Computed values

PBEsol predicts that neutral oxygen in an interstitial position in Co3Ga2Al (P4/mmm, #123) (24-atom cell) has a maximum displacement of a host atom from its unrelaxed position of 0.247 Å.